hexagonal Bi$_{2}$Ge$_{3}$O$_{9}$ [P6$_{3}$/m], zinc dopant on a bismuth site ($\mathrm{Zn_{Bi}}$) | the study of a defect (r2SCAN, against HSE06's band edges, with one trapped carrier's self-interaction removed) | defect's formation energy in mid-gap, under the growth that favours it 1.64 eV
Cd3ZnTe4 [I-42m], Cu on Zn's site | the study of a defect (r2SCAN+rVV10, against HSE06's band edges) | defect's formation energy in mid-gap, under the growth that favours it 0.16 eV | defect's formation energy in mid-gap on its cheapest site, under the growth that favours it 0.16 eV
orthorhombic SrIn$_{2}$O$_{4}$ [Pnma], copper dopant on an indium site ($\mathrm{Cu_{In}}$) | the study of a defect (r2SCAN, against HSE06's band edges) | defect's formation energy in mid-gap, under the growth that favours it 1.14 eV
tetragonal Ga$_{4}$SnSb$_{2}$Se [I$\bar{4}$2m], nitrogen dopant on an antimony site ($\mathrm{N_{Sb}}$) | the study of a defect (r2SCAN+rVV10, against HSE06's band edges) | defect's formation energy in mid-gap, under the growth that favours it 1.97 eV
monoclinic Pb$_{2}$Ti$_{3}$O$_{8}$ [C2/m], silver dopant on a lead site ($\mathrm{Ag_{Pb}}$) | the study of a defect (r2SCAN+rVV10, against HSE06's band edges, with one trapped carrier's self-interaction removed) | defect's formation energy in mid-gap, under the growth that favours it 0.28 eV | defect's formation energy in mid-gap on its cheapest site, under the growth that favours it 0.28 eV
SnGe7Te8 [R3m], Bi on Te's site | the study of a defect (r2SCAN+rVV10, against HSE06's band edges) | defect's formation energy in mid-gap, under the growth that favours it 0.96 eV
brookite TiO2 [Pbca], V on Ti's site | the study of a defect (r2SCAN, against HSE06's band edges) | defect's formation energy in mid-gap, under the growth that favours it -0.27 eV | defect's formation energy in mid-gap on its cheapest site, under the growth that favours it -0.27 eV
monoclinic Sn$_{5}$Se$_{4}$ [P2$_{1}$/c], zinc interstitial defect ($\mathrm{Zn_{i}}$) | the study of a defect (r2SCAN+rVV10, against HSE06's band edges) | defect's formation energy in mid-gap, under the growth that favours it 0.89 eV | interstitial's formation energy in mid-gap, from its element 0.19 eV
InAsS4 [I-4], Ru on In's site | the study of a defect (r2SCAN+rVV10, against HSE06's band edges) | defect's formation energy in mid-gap, under the growth that favours it 2.41 eV
orthorhombic CdSnAsP [I2$_{1}$2$_{1}$2$_{1}$], cobalt interstitial defect ($\mathrm{Co_{i}}$) | the study of a defect (r2SCAN+rVV10, against HSE06's band edges) | defect's formation energy in mid-gap, under the growth that favours it 2.58 eV | interstitial's formation energy in mid-gap, from its element 1.43 eV
Y2ScN3 [P-3m1], interstitial Ag | the study of a defect (r2SCAN, against HSE06's band edges) | defect's formation energy in mid-gap, under the growth that favours it 5.46 eV | interstitial's formation energy in mid-gap, from its element 5.46 eV
rhombohedral Sc$_{2}$O$_{3}$ [R$\bar{3}$c], cadmium dopant on a scandium site ($\mathrm{Cd_{Sc}}$) | the study of a defect (r2SCAN, against HSE06's band edges) | defect's formation energy in mid-gap, under the growth that favours it 0.30 eV
monoclinic LaNb$_{7}$O$_{12}$ [P2$_{1}$/c], sodium interstitial defect ($\mathrm{Na_{i}}$) | the study of a defect (r2SCAN, against HSE06's band edges, with one trapped carrier's self-interaction removed) | defect's formation energy in mid-gap, under the growth that favours it 1.55 eV | interstitial's formation energy in mid-gap, from its element 0.18 eV
chalcopyrite CdGeAs$_{2}$ [I$\bar{4}$2d], nickel interstitial defect ($\mathrm{Ni_{i}}$) | the study of a defect (r2SCAN, against HSE06's band edges) | defect's formation energy in mid-gap, under the growth that favours it 1.68 eV | interstitial's formation energy in mid-gap, from its element 1.21 eV
monoclinic Ag$_{2}$HgGeTeS$_{3}$ [Cm], hydrogen interstitial defect ($\mathrm{H_{i}}$) | the study of a defect (r2SCAN+rVV10, against HSE06's band edges) | defect's formation energy in mid-gap, under the growth that favours it 1.00 eV
rhombohedral Ag$_{3}$NSeO$_{3}$ [R3c], native silver interstitial ($\mathrm{Ag_{i}}$) | the study of a defect (r2SCAN, against HSE06's band edges) | defect's formation energy in mid-gap, under the growth that favours it 1.07 eV | interstitial's formation energy in mid-gap, from its element 1.07 eV
tetragonal AgCuHgGeTe$_{4}$ [I$\bar{4}$], zinc interstitial defect ($\mathrm{Zn_{i}}$) | the study of a defect (r2SCAN, against HSE06's band edges) | defect's formation energy in mid-gap, under the growth that favours it 1.30 eV | interstitial's formation energy in mid-gap, from its element 0.29 eV
tetragonal Ag$_{2}$CuPSe$_{4}$ [I$\bar{4}$], hydrogen interstitial defect ($\mathrm{H_{i}}$) | the study of a defect (r2SCAN, against HSE06's band edges) | defect's formation energy in mid-gap, under the growth that favours it 1.45 eV
tetragonal BeZnGe$_{2}$As$_{4}$ [I$\bar{4}$2m], chlorine interstitial defect ($\mathrm{Cl_{i}}$) | the study of a defect (r2SCAN, against HSE06's band edges) | defect's formation energy in mid-gap, under the growth that favours it 3.44 eV | interstitial's formation energy in mid-gap, from its element 1.36 eV
orthorhombic Cd$_{2}$ZnS$_{3}$ [Imm2], silver dopant on a cadmium site ($\mathrm{Ag_{Cd}}$) | the study of a defect (r2SCAN, against HSE06's band edges, with one trapped carrier's self-interaction removed) | defect's formation energy in mid-gap, under the growth that favours it 0.47 eV
orthorhombic Rb$_{4}$SnO$_{3}$ [Pbca], krypton dopant on a rubidium site ($\mathrm{Kr_{Rb}}$) | the study of a defect (r2SCAN+rVV10, against HSE06's band edges, with one trapped carrier's self-interaction removed) | defect's formation energy in mid-gap, under the growth that favours it 0.59 eV
monoclinic Ir$_{3}$Si$_{5}$ [P2$_{1}$/c], mercury dopant on an iridium site ($\mathrm{Hg_{Ir}}$) | the study of a defect (r2SCAN, against HSE06's band edges) | defect's formation energy in mid-gap, under the growth that favours it 3.42 eV
tetragonal MgZnTe$_{2}$ [P$\bar{4}$m2], silicon dopant on a tellurium site ($\mathrm{Si_{Te}}$) | the study of a defect (r2SCAN+rVV10, against HSE06's band edges) | defect's formation energy in mid-gap, under the growth that favours it 2.49 eV
trigonal MgZnSeS [P3m1], silver dopant on a magnesium site ($\mathrm{Ag_{Mg}}$) | the study of a defect (r2SCAN, against HSE06's band edges, with one trapped carrier's self-interaction removed) | defect's formation energy in mid-gap, under the growth that favours it 0.24 eV